La2NSeF (C2/m), (110) surface, 15.1 Å film
functional: HISS
computed bandgap: 3.37 eV

C₂GaGeV₄(112̄0) surface (P6̄m2), 7.3 Å slab
functional: HSE12
computed bandgap: 0.00 eV

FSe₂SrY(100) surface (P4/nmm), 6.1 Å slab
functional: HSE
computed bandgap: 0.27 eV

BaCa (P4/nmm), (100) surface, 14.0 Å film
functional: MS0
computed bandgap: 0.00 eV

AuInSb (P3m1), (11-20) surface, 12.2 Å film
functional: HSE
computed bandgap: 0.00 eV

ordered MgBr₀.₅I₁.₅ (Pm), 2D form, 2-layer stack
functional: HSEsol
computed bandgap: 4.53 eV

Mo₂Ti₃(0001) surface (R3̄m), 9.1 Å slab
functional: HSE
computed bandgap: 0.00 eV

Pt₆TiV (P4/mmm)
functional: GGA-PBEsol
computed bandgap: 0.00 eV

CoFe₄Si, (101) slab, around 11 Å in thickness, indices relative to the ordered structure's axes, outermost Fe exchanged for Os
functional: r²SCAN
computed bandgap: 0.00 eV

MoRu(100) surface (C2), 7.0 Å slab
functional: vdW-DF-cx
computed bandgap: 0.00 eV
observed: bulk Mo0.5Ru0.5 (alloy): band gap 0 eV (a metal, no gap)

Ag₃Au₂La₄(101̄0) surface (P3̄m1), 8.8 Å slab
functional: r2SCAN+SOC
computed bandgap: 0.00 eV

Pd4Pt4In (I4/mmm)
functional: HISS
computed bandgap: 0.00 eV

Sc2Fe3Al (P63/mmc), (10-10) surface, 4.3 Å film
functional: PBEsol+SOC
computed bandgap: 0.00 eV

CoPSe(001) surface (P2₁3), 8.3 Å slab
functional: GGA-PBEsol
remark: doubtful: the gap is so narrow that the bands may be crossed or inverted
computed bandgap: 0.06 eV

antiperovskite Ca3SnO (Pm-3m)
functional: LDA
computed bandgap: 0.00 eV

Al₂Ba₂Zn(010) surface (Immm), 10.3 Å slab
functional: HISS+SOC
computed bandgap: 0.00 eV